First-principles data

r2SCAN+SOC predicts that the (110) face of Ta8Au in I4/mmm, #139 (20.4-Å-thick slab) has a near-Fermi-level density of states (DOS, window half-width ≈ 0.2 eV) of 0.904 states/eV per atom. GGA-PBEsol predicts that the (110) face of NiCu3 in P4/mmm, #123 (8.8-Å-thick slab) has a near-Fermi-level density of states (DOS, window half-width ≈ 0.2 eV) of 0.694 states/eV per atom. optB86b-vdW gives the (101) face of Hf4CuP in P4/mcc, #124 (8.1-Å-thick slab) a near-Fermi-level density of states (DOS, window half-width ≈ 0.2 eV) of 0.945 states/eV per atom. LDA gives the (100) face of Pd7AlGe2 in I4/mmm, #139 (6.0-Å-thick slab) a near-Fermi-level density of states (DOS, window half-width ≈ 0.2 eV) of 0.419 states/eV per atom. HSE predicts that rhombohedral DyOF (remark: doubtful: the run may have ended in a false, metastable or unconverged electronic or spin state) has a near-Fermi-level density of states (DOS, window half-width ≈ 0.2 eV) of 1.073 states/eV per atom and a spin polarization P close to the Fermi level of -100 %. r2SCAN+SOC gives the (001) surface of Sc8Ta in I4/mmm (4.5 Å film) a near-Fermi-level density of states (DOS, window half-width ≈ 0.2 eV) of 1.966 states/eV per atom. HSE gives Ni4Cu3 in I4/mmm a near-Fermi-level density of states (DOS, window half-width ≈ 0.2 eV) of 0.352 states/eV per atom, a spin polarization P close to the Fermi level of -40.13 % and a maximum local spin moment of 0.909 μ_B. r²SCAN gives the (11-20) surface of In5Te2SeS2 in R-3m (8.3 Å film) a near-Fermi-level density of states (DOS, window half-width ≈ 0.2 eV) of 0.342 states/eV per atom. HSE predicts that the (001) face of Ca4In2O in I4_1/amd, #141 (20.5-Å-thick slab) has a near-Fermi-level density of states (DOS, window half-width ≈ 0.2 eV) of 0.483 states/eV per atom. r2SCAN-L gives the (001) face of Ti2RhS4 in C2/m, #12 (10.4-Å-thick slab) a near-Fermi-level density of states (DOS, window half-width ≈ 0.2 eV) of 0.562 states/eV per atom. HSE predicts that the (110) surface of LuZn2 in Imma (3.7 Å film) (remark: doubtful) has a near-Fermi-level density of states (DOS, window half-width ≈ 0.2 eV) of 0.710 states/eV per atom. LDA predicts that the (100) surface of BaSr2Pd2 in Cmc21 (4.5 Å film) has a near-Fermi-level density of states (DOS, window half-width ≈ 0.2 eV) of 0.577 states/eV per atom. HSE06+D3(BJ) gives a nanosheet of TaMoS2Se2 in Pmc2_1, #26 (thickness of 2 layers) a near-Fermi-level density of states (DOS, window half-width ≈ 0.2 eV) of 0.311 states/eV per atom. optPBE-vdW predicts that the (311) surface of NiSi2 in Fm-3m (4.9 Å film) has a near-Fermi-level density of states (DOS, window half-width ≈ 0.2 eV) of 0.433 states/eV per atom. GGA-PBEsol predicts that V2MoRu3 in P4/mmm, #123 has a near-Fermi-level density of states (DOS, window half-width ≈ 0.2 eV) of 1.043 states/eV per atom, an isotropic shear modulus μ (Hill approximation) of 94.61 GPa, an E_VRH of 255.2 GPa, a C11 of 404.2 GPa, a C12 of 200.4 GPa and a C13 of 236.8 GPa. GGA-PBEsol gives the (001) face of Ag2PO4 in Fddd, #70 (5.9-Å-thick slab) a near-Fermi-level density of states (DOS, window half-width ≈ 0.2 eV) of 0.492 states/eV per atom. MS-B86bl predicts that the (0001) face of V2WMo2 in R-3m, #166 (4.4-Å-thick slab) has a near-Fermi-level density of states (DOS, window half-width ≈ 0.2 eV) of 1.063 states/eV per atom. vdW-DF2 gives VCo3Ga2 in P4/mmm, #123 a near-Fermi-level density of states (DOS, window half-width ≈ 0.2 eV) of 0.723 states/eV per atom. HSE predicts that the (010) surface of NiCu4Al2 in Cm (7.1 Å film) has a near-Fermi-level density of states (DOS, window half-width ≈ 0.2 eV) of 0.282 states/eV per atom. MS0 predicts that the (100) face of Zr4N5 in I4/m, #87 (7.2-Å-thick slab) has a near-Fermi-level density of states (DOS, window half-width ≈ 0.2 eV) of 0.171 states/eV per atom. optB88-vdW gives the (110) face of Hf4MoPd in P4/mmm, #123 (9.4-Å-thick slab) a near-Fermi-level density of states (DOS, window half-width ≈ 0.2 eV) of 1.158 states/eV per atom. GGA-PBEsol predicts that the (10-10) surface of TiPdIn in P-62m (17.6 Å film) has a near-Fermi-level density of states (DOS, window half-width ≈ 0.2 eV) of 0.832 states/eV per atom, a spin polarization P close to the Fermi level of 0.89 % and a maximum local spin moment of 0.626 μ_B. r²SCAN predicts that Sc4C2SbTe in P-6m2, #187 has a near-Fermi-level density of states (DOS, window half-width ≈ 0.2 eV) of 0.281 states/eV per atom. SOGGA predicts that Ba3Ga2Si4 in C2/m, #12 has a near-Fermi-level density of states (DOS, window half-width ≈ 0.2 eV) of 0.457 states/eV per atom. GGA-PBEsol predicts that CaPd2NiGa4 in R-3m has a near-Fermi-level density of states (DOS, window half-width ≈ 0.2 eV) of 0.362 states/eV per atom. GGA-PBEsol gives the (010) face of BaPt2AsSb in P2_1/m, #11 (6.9-Å-thick slab) (remark: doubtful: the cell's symmetry or starting geometry may have kept it from a lower structure) a near-Fermi-level density of states (DOS, window half-width ≈ 0.2 eV) of 0.620 states/eV per atom. rev-vdW-DF2 predicts that the (010) face of TaRhP in Pnma, #62 (3.7-Å-thick slab) has a near-Fermi-level density of states (DOS, window half-width ≈ 0.2 eV) of 0.634 states/eV per atom. r²SCAN gives the (001) surface of ScW in P4/nmm (22.5 Å film) a near-Fermi-level density of states (DOS, window half-width ≈ 0.2 eV) of 0.748 states/eV per atom. LDA predicts that VMo6 in R-3m has a near-Fermi-level density of states (DOS, window half-width ≈ 0.2 eV) of 0.534 states/eV per atom. BEEF-vdW gives a slab model of the (10-10) surface of AuBi (roughly 12 Å in thickness, outermost Bi sites occupied by Pb) a near-Fermi-level density of states (DOS, window half-width ≈ 0.2 eV) of 0.372 states/eV per atom. BEEF-vdW predicts that a (001) film of Ag2In (about 12 Å thick ({0001} on the underlying hexagonal axes), with Au for the outermost In) (remark: doubtful) has a near-Fermi-level density of states (DOS, window half-width ≈ 0.2 eV) of 0.374 states/eV per atom. HSE gives the (10-10) face of MnGe in P6/mmm, #191 (7.2-Å-thick slab) a near-Fermi-level density of states (DOS, window half-width ≈ 0.2 eV) of 0.439 states/eV per atom, a spin polarization P close to the Fermi level of -7.36 % and a maximum local spin moment of 3.608 μ_B.